Simulation summary

a-SiO₂ slab with 4.1 surface OH per nm², tetrakis(dimethylamido)hafnium adsorbed on a full inhibitor layer of acetic acid (bound by AcOH + OH* → C2H3O2* + H2O; 3.4 per nm²), less one molecule per cell,, 1.45 nm² supercell by rev-vdW-DF2//r2SCAN+rVV10 (remark: not checked against measurements; one patch of a glass that a learned potential made; the slab has a lower form) => molecular adsorption energy (negative if bound) -0.78 eV